Simulation summary

formula  case  functional  remark  free-surface segregation energy, ΔE_seg^FS, relative to substitutional solute in bulk Rh, with the solute where cleavage leaves it (negative = segregation favored) [eV]
fcc Rh symmetric tilt Σ5 (210)/[001] GB with Mo solute  solute coverage of one atom per 0.81 nm²  r2SCAN meta-GGA  not checked against measurements; the host has moments that may be an artifact  0.27